SOGGA11-X predicts that Ac2YTl3Te6 [C2/m] (remark: doubtful: it includes the strain energy of another functional's geometry) has a mixing energy relative to AcTlTe2 and YTlTe2 in the R-3m structure of 9.856 meV atom⁻¹.